MgInGa3 (P21/c) was studied in r2SCAN, where its unsigned quadrupole coupling constant (QCC) of In equals 99.9 MHz and its highest NQR transition frequency for In equals 15.6 MHz.
Within r2SCAN, Co₂CaGeP (No. 107) is found to have an unsigned quadrupole coupling constant (QCC) of Co of 24.1 MHz, a highest NQR transition frequency for Co of 5.05 MHz, a Vzz at the Ge nucleus of 9.10 ×10²¹ V/m², an electric field gradient asymmetry η at the germanium nucleus of 0.12, an unsigned quadrupole coupling constant (QCC) of Ge of 43.1 MHz and a highest NQR transition frequency for Ge of 7.18 MHz.
Within r2SCAN, AcGaRuO6 (P-31c) is found to have an unsigned quadrupole coupling constant (QCC) of O of 4.06 MHz and a highest NQR transition frequency for O of 1.20 MHz.
BaAu4Bi4 (P42/nmc) was studied in r2SCAN+rVV10, where its unsigned quadrupole coupling constant (QCC) of Bi equals 361 MHz and its highest NQR transition frequency for Bi equals 59.4 MHz.
Within r2SCAN, WYBaNaO₆ (No. 216) is found to have an unsigned quadrupole coupling constant (QCC) of O of 0.527 MHz and a highest NQR transition frequency for O of 0.155 MHz.
TcKCsF₆ (No. 163) was studied in r2SCAN, where its unsigned quadrupole coupling constant (QCC) of K equals 3.30 MHz, its highest NQR transition frequency for K equals 1.65 MHz, its Vzz at the Tc nucleus equals 0.84 ×10²¹ V/m², its electric field gradient asymmetry η at the technetium nucleus equals 0.00, its unsigned quadrupole coupling constant (QCC) of Tc equals 2.62 MHz and its highest NQR transition frequency for Tc equals 0.436 MHz.
Within r2SCAN, AlIr₂Mg₃ (No. 227) is found to have an unsigned quadrupole coupling constant (QCC) of Al of 6.25 MHz and a highest NQR transition frequency for Al of 1.88 MHz.
Within r2SCAN+U, SrCu₄TiO₁₇P₄ (No. 90) is found to have an unsigned quadrupole coupling constant (QCC) of Cu of 71.2 MHz, a highest NQR transition frequency for Cu of 35.6 MHz, a Vzz at the Ti nucleus of 0.58 ×10²¹ V/m², an electric field gradient asymmetry η at the titanium nucleus of 0.00, an unsigned quadrupole coupling constant (QCC) of Ti of 3.43 MHz and a highest NQR transition frequency for Ti of 0.736 MHz.
Within r2SCAN, BaNi2In (Pmma) is found to have an unsigned quadrupole coupling constant (QCC) of In of 234 MHz and a highest NQR transition frequency for In of 38.7 MHz.
Within r2SCAN+rVV10, KBiSe2 (R-3m) is found to have an unsigned quadrupole coupling constant (QCC) of Bi of 16.0 MHz, a highest NQR transition frequency for Bi of 2.67 MHz, a Vzz at the Se nucleus of -2.03 ×10²¹ V/m² and an electric field gradient asymmetry η at the selenium nucleus of 0.00.
Pt₅NiHf₂ (No. 55) was studied in r2SCAN, where its unsigned quadrupole coupling constant (QCC) of Ni equals 8.71 MHz and its highest NQR transition frequency for Ni equals 4.36 MHz.
ZnNiCa₄ (No. 15) was studied in r2SCAN, where its unsigned quadrupole coupling constant (QCC) of Zn equals 3.07 MHz and its highest NQR transition frequency for Zn equals 0.846 MHz.